Be1 Ca2 N2 in I4/mmm | DFT-r2SCAN | modulus of rigidity: 44 GPa | Young's modulus E: 113 GPa
Au1 Ba1 Te3 Y1 in Cmcm | r2SCAN+rVV10 | modulus of rigidity: 19 GPa | Young's modulus E: 50 GPa
Ta6FeIr in Pm-3 | DFT-r2SCAN | modulus of rigidity: 113 GPa | Young's modulus E: 291 GPa
Ga1 Ir2 O6 in P321 | DFT-r2SCAN | modulus of rigidity: 114 GPa | Young's modulus E: 297 GPa
Al1 Mg1 N3 Si1 in Cc | DFT-r2SCAN | modulus of rigidity: 120 GPa | Young's modulus E: 299 GPa
Sr4PtBO3N in P4/nmm | DFT (LDA) | modulus of rigidity: 66 GPa | Young's modulus E: 166 GPa
ordered ZnGeAs$_{0.5}$P$_{1.5}$ in C2 | DFT-r2SCAN | modulus of rigidity: 52 GPa | Young's modulus E: 129 GPa
Ta$_2$CN$_2$H$_2$ in R$\bar{3}$m | r2SCAN+D4 | modulus of rigidity: 79 GPa | Young's modulus E: 188 GPa
Rb2 Se3 V1 in C2/m | DFT-r2SCAN | modulus of rigidity: 6 GPa | Young's modulus E: 15 GPa
Pr3 Sb1 Se3 in R3c | r2SCAN+rVV10 | modulus of rigidity: 38 GPa | Young's modulus E: 97 GPa
La1 N5 Ta1 Ti3 in Pmmn | DFT-PBEsol | modulus of rigidity: 130 GPa | Young's modulus E: 332 GPa
TlAg2Zn2(AsO4)3 in C2/c | DFT-r2SCAN | modulus of rigidity: 34 GPa | Young's modulus E: 92 GPa
O20 Pb1 Sn9 in P2/m | r2SCAN+rVV10 | modulus of rigidity: 92 GPa | Young's modulus E: 240 GPa
C3 Ta1 Ti2 in Cmmm | DFT-r2SCAN | modulus of rigidity: 222 GPa | Young's modulus E: 532 GPa
VRu3Ir2 in P1 | DFT-r2SCAN | modulus of rigidity: 198 GPa | Young's modulus E: 497 GPa
Be1 Ru7 Ti6 in R$\bar{3}$ | DFT-r2SCAN | modulus of rigidity: 107 GPa | Young's modulus E: 278 GPa
Hf2 Lu1 N8 Ta4 in P2/m | DFT-PBEsol | modulus of rigidity: 163 GPa | Young's modulus E: 400 GPa
Al8 Cd1 Cu6 O24 Th1 in Pm$\bar{3}$ | DFT-r2SCAN | modulus of rigidity: 139 GPa | Young's modulus E: 348 GPa
Al1 Fe1 O3 in R$\bar{3}$ | r2SCAN+U | modulus of rigidity: 118 GPa | Young's modulus E: 303 GPa
Al1 Cd1 Li1 Te3 in C222$_1$ | r2SCAN+rVV10 | modulus of rigidity: 14 GPa | Young's modulus E: 37 GPa
PbO2 in I41/amd | DFT-r2SCAN | modulus of rigidity: 26 GPa | Young's modulus E: 72 GPa
Mg4ZnS5 in I4/m | r2SCAN+rVV10 | modulus of rigidity: 57 GPa | Young's modulus E: 140 GPa
Ir1 O6 Sr2 Ta1 in P2$_1$/c | DFT-r2SCAN | modulus of rigidity: 73 GPa | Young's modulus E: 195 GPa
ScZrCo2Si2 in Pmn21 | DFT-r2SCAN | modulus of rigidity: 91 GPa | Young's modulus E: 226 GPa
Be1 Cd2 Se3 in Cmc2$_1$ | r2SCAN+rVV10 | modulus of rigidity: 23 GPa | Young's modulus E: 61 GPa
Al6 O1 in P3m1 | r2SCAN+rVV10 | modulus of rigidity: 55 GPa | Young's modulus E: 140 GPa
PtSnGe in Cmce | DFT-r2SCAN | modulus of rigidity: 42 GPa | Young's modulus E: 113 GPa
Be1 Cd1 P8 Zn2 in C2 | r2SCAN+rVV10 | modulus of rigidity: 45 GPa | Young's modulus E: 113 GPa
Al1 C2 Ru6 Zr1 in P4/mmm | DFT-r2SCAN | modulus of rigidity: 163 GPa | Young's modulus E: 408 GPa
Sm2Sn2O7 in Fd-3m | DFT-r2SCAN | modulus of rigidity: 99 GPa | Young's modulus E: 251 GPa
Nb1 O4 Tl1 in C2/c | DFT-r2SCAN | modulus of rigidity: 40 GPa | Young's modulus E: 108 GPa
Mg17 Zn12 in I$\bar{4}$3m | DFT-r2SCAN | modulus of rigidity: 16 GPa | Young's modulus E: 45 GPa